Calculated properties

Formula & Method & Remark & Result \\
\hline
single Mo atom adsorbed on the Cu(100) surface at 1/4 ML C coverage & RPBE & not checked against measurements; the adatom is metastable, as it's lower once it enters or rearranges the surface; it may sink or react before it hops; the added element's arrangement is assumed & hopping diffusion barrier in the easiest direction 1.734 eV \\
single molybdenum atom on the (100) face of tungsten & GGA-PBEsol & the same calculation in r2SCAN+rVV10 missed its lab check on barriers & hopping diffusion barrier in the easiest direction 1.863 eV; hopping diffusion barrier in the second easiest direction 2.452 eV; barrier for exchange with a surface atom 2.071 eV \\
single Ru adatom on a bilayer of Ir adopting the in-plane lattice of Ru(0001) & r²SCAN+rVV10 & not checked against measurements; the program warned about an electronic state; functionals disagree on its spin; the added element's arrangement is assumed & hopping diffusion barrier in the easiest direction 0.304 eV \\
single Cu adatom on Mo(110) with Ni in a quarter of its top layer & GGA-PBEsol & not checked against measurements; the added element's arrangement is assumed & hopping diffusion barrier in the easiest direction 0.548 eV \\